Computed values

Pna2_1 CdP2(100) with a C2/m As2Te3(001) overlayer was studied in r2SCAN+rVV10, where its work of separation W_sep equals 0.45 J/m^2, its minimum atom–atom distance between film and substrate equals 2.35 angstrom and its interfacial dipole equals -0.01 eV.

Within r2SCAN+rVV10 with HSE06 band edges, Pmc2_1 AlInN2(010) [wurtzite (10-10)] on a Pnma SrCO3(101) substrate is found to have a VBO (AlInN2 relative to SrCO3) of 1.81 eV and a CBO (AlInN2 relative to SrCO3) of -2.08 eV.